Computed values

| Compound | Space group | Case | Theory | Calculated band gap [eV] |
|---|---|---|---|---|
| C<sub>8</sub>H<sub>5</sub>IN<sub>4</sub> | P-1 | at 3 GPa | vdW-DF3-opt2 | 2.1 |